When Ga3In2AlAs2Sb4 (space group C222, no. 21) is calculated with HSE12s (remark: doubtful: the cell and its end members may not have kept one structure), the alloy formation enthalpy from the C222 parent compounds In3Ga3As2Sb4 and Al3Ga3As2Sb4 is 8.885 meV/atom.